Calculated properties

At the rev-vdW-DF2 level, the band of the Hf-O stretch of OH bonded to Hf (one mode per cell) at the reacting site before the step O-H* + O-MoO2Cl* → (O)2MoO2* + HCl (earlier: MoO2Cl2 binds at O-H and loses Cl as HCl) on hydroxylated (-111)-oriented monoclinic HfO2 surface with 2.3 × 10¹⁴ terminal and 2.3 × 10¹⁴ bridging OH per cm² (1.3 nm² cell) (remark: such values missed their lab check in r2SCAN+rVV10; other bonds also changed, which the equation doesn't show) shows a harmonic vibrational wavenumber ν̃ of 524 cm^-1.
At the DD-r2SCAN level, Ti on the Hf site in hafnium(IV) silicate (I41/amd, No. 141) (net spin 1 μB at charge +1 and 0 μB at charge 0) shows a charge-state transition level (+1/0) referenced to the VBM of 0.85 eV and a charge-state transition level (+1/0) under the CBM of 7.74 eV.
At the RPBE ΔSCF on r2SCAN+rVV10 geometries level, a surface Ti atom (bonded to 5 N, and to S of the adsorbate; 0.4 Å above the adsorbate-free surface's top heavy atom) beside adsorbed atomic S on bare TiN(100) (coverage 0.86 per nm²) (remark: its lab check passed, but had no case like this; a bond of the surface opens) shows a XPS chemical shift of Ti 2p3/2 from the substrate component of 0.36 eV.
According to DFT-r2SCAN, the recoil ejection of MgF4 from the surface of MgO(100) with each replaced O exchanged for 2 F, 5.7 per nm², starting from the bare surface (kick along the outward normal to the group MgF4 as a whole with ligands that it shared with its neighbours, which has 1 Mg-O and 8 F-Mg bonds to the surface and whose Mg lies 0.16 Å below the highest atom, 1.41 nm² cell at 0 K) has a d(Mg–O) for the bond to the surface before the kick of 1.97 angstrom, a mean fluorine-magnesium bond length to the surface before the kick of 2.06 angstrom, a mean Mg-F bond length within the group before the kick of 1.94 angstrom, a total Bader charge of the group before recoil of -1.79 e, a net atomic charge from Bader analysis of the Mg atom about to be kicked of 1.69 e and a mean Bader charge ⟨q_Mg⟩ of its bonding partners before the recoil of 1.68 e.
According to DFT-r2SCAN, SiGe (space group F-43m) doped with 3.7×10²⁰ cm⁻³ V occupying 1.56% of the Si sublattice (ordered alloy, periodic array of neutral dopants, at the undoped r2SCAN lattice, no spin-orbit coupling) (remark: not checked against measurements) has a ⟨E⟩ of the spin-majority V d level in the valence band w.r.t. the valence band top of -0.36 eV, a bottom of the majority-spin V d level in the valence band (above the valence band edge) of -0.49 eV, a majority-spin V d level top in the VB, measured from the VBM of -0.19 eV, a percentage filling of the majority-spin V-d level within the valence band of 99 % and a share on V of the majority-spin V d level in the valence band of 62 %.
According to DD-r2SCAN, Pt on a lattice site paired with an interstitial F atom in diamond cubic elemental silicon (net spin 0 μB at charge +1 and 1 μB at charge 0, in a metastable form at charge 0) (remark: it has rearranged away from the named sites) has a charge-state transition level (+1/0) referenced to the VBM of 0.82 eV and a charge-state transition level (+1/0) under the CBM of 0.33 eV.
At the PBEsol (partly with r2SCAN force constants) + T-matrix and Boltzmann transport level, Ca on the Ga site in IGZO (R3m, No. 160) (ordered model, charge -1, no free-carrier scattering, 1e20 defects/cm³) (remark: the same calculation in r2SCAN missed its lab check on dopants that give free carriers; the defect's scattering is probably a little low; the real, disordered material conducts heat much less well) shows an average phonon-defect scattering rate at 2 THz due to force-constant changes only of 11 ns⁻¹.
At the LAK on r2SCAN geometries level, a Ga atom (bonded to 4 O at 1.80 to 1.89 Å) in amorphous In-Ga-Zn oxide (In:Ga:Zn = 2:1:2) (defect-free, quenched sample 7) (remark: such values missed their lab check; a learned potential made the glass) shows a NQCC C_Q for Ga-71 of 15.3 MHz.